crystal, case, method, partial charge of the reacting W atom at the transition state from Bader analysis [e], partial charge of the reacting Hf atom at the transition state from Bader analysis [e]
bare W(110), "reaction [C3H8N]* + HfCp(NMe2)3 → NMe2* + [C3H8N]Hf(C5H5)(NMe2)2* (HfCp(NMe2)3 = (cyclopentadienyl)tris(dimethylamido)hafnium) at a full inhibitor layer of trimethylamine (bound by NMe3 → C3H8N* + ½ H2; 3.4 per nm²), less one molecule per cell,, 1.48 nm² cell", r²SCAN+rVV10, 0.39, 2.32